Computed values

An O atom (bonded to 1 In, 1 Ga and 2 Zn; 3.93 Å from the defect) at interstitial H (charge +1; as a hydroxyl; nearest metals Ga at 2.5 Å, Zn at 2.5 Å, Zn at 2.7 Å, Ga at 2.7 Å and Ga at 2.8 Å) in amorphous InGaZnO₄ (a-InGaZnO₄) was studied in LAK on r²SCAN geometries (remark: such values missed their lab check; a learned potential made the glass; includes a lasting rearrangement of the glass), where its quadrupole coupling C_Q of ¹⁷O equals -2.97 MHz.